| compound | case | functional | remark | ¹⁷O quadrupolar coupling constant C_Q [MHz] | electric field gradient asymmetry parameter |
|---|---|---|---|---|---|
| InGaZnO4 (amorphous, quench rate = 270 K/ps) | O atom (neighbours Ga at 1.85 Å (which has 5 O), Zn at 1.99 Å (3 O), In at 2.10 Å (6 O); 2.76 Å from the defect) at an O vacancy holding one H (charge +1; as H on metal; the missing O was bonded to 2 In and 2 Zn; nearest metals Zn at 1.8 Å, Zn at 1.8 Å, In at 2.6 Å, In at 2.7 Å and Ga at 2.8 Å) | LAK on r²SCAN geometries | such values missed their lab check; a learned potential made the glass | 2.50 | 0.85 |